First-principles data

HSE06 + spin-orbit coupling gives the ZnO/CdxZn1−xO (x = 0.0625) interface, coherently strained to (10−10)-oriented ZnO an electron barrier from the first layer into the second of -0.136 eV, a theoretical first layer's gap of 2.47 eV and a theoretical second layer's gap of 2.30 eV.
r2SCAN+rVV10 with HSE06 band edges predicts that a film of tetragonal InGaSb2(100) [zincblende (110)] on tetragonal SnO2(110) has a valence offset (film less substrate) of 3.07 eV and a conduction offset (film less substrate) of 0.332 eV.
r2SCAN+rVV10 predicts that rhombohedral CdCN2(11-20)/cubic YNiBi(110) has a work of separation of 1.68 J/m², a shortest distance across of 2.00 Å and an interface dipole of -0.311 eV.
r2SCAN+rVV10 with HSE06 band edges predicts that fcc Cu(111)/rhombohedral KYS2(0001), coincidence cell 4 (remark: this method failed a lab check: a barrier's change between two metals on one substrate) has an electron barrier of 2.92 eV and a hole barrier of 0.333 eV.
r2SCAN+rVV10 with HSE06 band edges predicts that a film of cubic CdF2(111) on monoclinic AlGa3N4(010) [wurtzite (11-20)] has a valence offset (film less substrate) of -2.85 eV and a conduction offset (film less substrate) of -1.35 eV.
r2SCAN+rVV10 gives F-43m SiC(110) on F-43m BP(110) a work of separation of 4.86 J/m², a shortest distance across of 1.68 Å and an interface dipole of -0.722 eV.
HSE06 + spin-orbit coupling gives the CdxMg1−xTe (x = 0.9375)/InSb interface, coherently strained to (110)-oriented In0.75Al0.25Sb (remark: this method failed a lab check: barrier for electrons) an electron barrier from the first layer into the second of -0.423 eV.
r2SCAN+rVV10 gives F-43m CdTe(110) on Imma MgB7(011) a work of separation of 1.20 J/m², a shortest distance across of 2.32 Å and an interface dipole of -0.851 eV.
r2SCAN with HSE06 band edges predicts that an AuNi/ZrO2 gate stack (remark: a learned potential made the glass; doubtful) has a hole barrier of 3.31 eV.
r2SCAN+rVV10 with HSE06 band edges gives Pm-3m K3OI(110) on P63mc CdSe(11-20) a valence offset (film less substrate) of 1.18 eV and a conduction offset (film less substrate) of 2.08 eV.
r2SCAN+rVV10 predicts that Cmcm YGe(111) on R-3m Ba3As2O8(01-15) (remark: this method failed a lab check: work of separation) has a work of separation of 1.13 J/m².
r2SCAN+rVV10 gives hexagonal GaS(0001)/tetragonal CdZnTe2(112) [zincblende (110)] a work of separation of 0.170 J/m², a shortest distance across of 3.64 Å and an interface dipole of -0.0456 eV.
r2SCAN+rVV10 predicts that cubic ErAuSn(110)/tetragonal Ga2AsP(100) [zincblende (110)], coincidence cell 2 has a work of separation of 1.51 J/m², a shortest distance across of 2.55 Å and an interface dipole of -0.588 eV.
r2SCAN+rVV10 with HSE06 band edges gives fcc Cu(110)/orthorhombic GdScO3(100) (remark: this method failed a lab check: a barrier's change between two metals on one substrate; 4f levels left out) an electron barrier of 2.71 eV and a hole barrier of 3.57 eV.
r2SCAN gives monoclinic Ti5O (C2/c) a mass that the first step takes up as Al of 7.0 %.
r2SCAN predicts that chalcopyrite ZnSnP2 has a density of 4.52 g/cm³, an energy above competing phases of -26 meV/atom and a cohesive energy of 3.15 eV/atom. Measurements on it find a density of 4.52 g/cm³ (chalcopyrite, 298 K, X-ray).
r2SCAN+rVV10 predicts that hexagonal Ho(10-10)/cubic PtP2(100) has a shortest distance across of 2.66 Å and an interface dipole of -1.83 eV.
r2SCAN+rVV10 gives face-centered cubic Au(111)/ε-Ni3N(0001) a work of separation of 3.35 J/m², a shortest distance across of 2.46 Å and a contact potential of -0.101 eV.
r2SCAN+rVV10 predicts that orthorhombic Ca3SiO(001)/cubic Mg2Si(110) has a work of separation of 1.19 J/m², a shortest distance across of 2.91 Å and an interface dipole of -1.56 eV.
r2SCAN+rVV10 with HSE06 band edges gives a film of trigonal HfS2(0001) on hexagonal CaAgAs(0001) a valence offset (film less substrate) of -1.74 eV.
r2SCAN+rVV10 with HSE06 band edges predicts that a film of cubic GaSb(100) on hexagonal MoTe2(0001), coincidence cell 2 has a valence offset (film less substrate) of 1.06 eV and a conduction offset (film less substrate) of 0.464 eV.
HSE06 predicts that MgB2O4 (Pbcn) has a theoretical least direct gap of 7.34 eV.
r2SCAN+rVV10 gives Ir(111) on Na2O(110) (antifluorite structure) (remark: this method failed a lab check: a work of adhesion's change between two substrates) a work of separation of 1.22 J/m², a work of adhesion (at most twice the metal's surface energy) of 1.22 J/m² and a contact angle of 126 degrees.
r2SCAN predicts that an amorphous SiO2/HfO2 gate stack with 50% Al–50% Ti oxide dipole layer (remark: a learned potential made the glass) has a threshold shift of -0.034 V, an added thickness of 2.21 Å and an energy per cation from its crystalline oxide of 0.295 eV.
a dielectric-dependent hybrid + spin-orbit coupling gives the β-Al0.25In0.5Ga1.25O3/β-(InxGa1−x)2O3 (x = 0.125) interface, coherently strained to (010)-oriented β-Ga2O3 (remark: this method failed a lab check: barrier for holes) a hole barrier from the first layer into the second of 0.170 eV.
r2SCAN+rVV10 predicts that Pm-3m LaMg(100) on Pca21 HfO2(100) has a shortest distance across of 2.23 Å and an interface dipole of -1.47 eV.
r2SCAN+rVV10 predicts that P42/mnm TaO2(100) on P63/mmc Ru(0001) has a work of separation of 2.23 J/m², a shortest distance across of 2.06 Å and a contact potential of -0.448 eV.
r2SCAN+rVV10 gives P63/mmc WB2(0001) on P-31c Ti3O(0001) a work of separation of 7.65 J/m², a shortest distance across of 2.32 Å and a contact potential of 1.76 eV.
r2SCAN+rVV10 predicts that tetragonal YSi2(001)/cubic PbTe(100) has a shortest distance across of 2.91 Å and an interface dipole of 0.295 eV.
HSE06 + spin-orbit coupling predicts that the In0.8125Ga0.1875As0.0625P0.9375/In0.6875Ga0.3125As0.625P0.375 interface, coherently strained to (001)-oriented InP has an electron barrier from the first layer into the second of -0.263 eV, a hole barrier from the first layer into the second of -0.218 eV, a theoretical first layer's gap of 1.32 eV and a theoretical second layer's gap of 0.836 eV.
r2SCAN+rVV10 predicts that D019 Ti3Al(0001)/hexagonal WC(11-20) has a work of separation of 5.86 J/m², a shortest distance across of 2.21 Å and a contact potential of -0.446 eV.
r2SCAN gives tetragonal Cd5SeS4 (I-4) a volume of 26.0 Å³ per atom.